- adsorbate-free Mo (110) facet, surface Mo atom (bonded to 10 Mo, and to 2 C and N of the adsorbate; level with the adsorbate-free surface's top heavy atom) beside the adsorbed product of the step aniline → NHPh* + H* (aniline dissociates at a bond to H), adsorbed at a surface density of 0.89 × 10¹⁴ per cm²: RPBE ΔSCF on r2SCAN+rVV10 geometries (remark: its lab check passed, but had no case like this; the product may have lower forms) molybdenum 3d5/2 electron binding energy below the Fermi level after calibration against a single experimental peak 227.78 eV, Mo 3d5/2 binding energy shift relative to the substrate peak -0.12 eV